Simulation summary

[MACE-MPA-0 (machine-learned potential)] RhSiS in P21/c: formation energy from the elements = -0.57 eV/atom
[r2SCAN meta-GGA] Ba2Ag4Zn2SiGe in Pmn21, 2 + 2 superlattice: calculated density = 6.803 g/cm³, mean distance to the closest neighbouring atom = 2.778 Å, lattice parameter along the a axis = 4.637 Å, cell parameter along the b axis = 9.141 Å, c-axis length = 10.80 Å, average bond length from Si to its 4 closest atoms = 2.628 Å
[DFT (PBEsol)] HfTiFe₃As₂ in R3m, 2/2 superlattice (remark: doubtful): CBM effective mass = 4.73 mₑ
[HSE06 hybrid DFT] CsSbS2 in R3m: calculated density = 4.536 g/cm³, mean distance to the closest neighbouring atom = 2.954 Å, lattice parameter along the a axis = 4.084 Å, c-axis length = 24.24 Å, average bond length from Sb to its 6 closest atoms = 2.790 Å
[r2SCAN+D3(BJ)] ordered Zr₀.₅Ti₀.₅SeS in Pm, 1/1 superlattice: atomic volume = 22.3 Å³ per atom
[MACE-MPA-0 (machine-learned potential)] HfZrNi2Si4 in P4mm: atomic volume = 15.1 Å³ per atom
[DFT (PBEsol)] Ni₄Au in Immm: lattice parameter along the a axis = 2.610 Å, cell parameter along the b axis = 3.418 Å, c-axis length = 13.21 Å, calculated density = 12.17 g/cm³, mean distance to the closest neighbouring atom = 2.439 Å, average bond length from Ni to its 11 closest atoms = 2.512 Å
[PET-OMat-S (machine-learned potential)] Ta₂Al₃ in C2/m: formation energy from the elements = -0.22 eV/atom [experimental value: Ta2Al3 (phase not stated): formation enthalpy = -94.6 kJ/mol (298 K, Knudsen effusion mass spectrometry)]